Simulation summary

With r2SCAN+rVV10, we obtain for initially bare Al(111), after adsorbing 10.9 S per nm² (0.83 nm² cell) (remark: a rebuilt layer, which a real surface needn't reach; from a provisional projection) an arithmetic mean of the S-Al ICOHP over added S atoms bonded to 3 Al of -4.85 eV and a mean S-Al bond order (ICOBI) for added S bonded to 3 Al of 0.71.
Calculations on initially bare NiAl(110), after adsorbing 17.3 S per nm² (0.92 nm² cell) with r2SCAN+rVV10 (remark: a rebuilt layer, which a real surface needn't reach; from a provisional projection; r2SCAN+rVV10's magnetism here may be an artefact) yield an arithmetic mean of the S-Al ICOHP over added S atoms bonded to 2 Al of -6.51 eV and a mean S-Al bond order (ICOBI) for added S bonded to 2 Al of 0.95.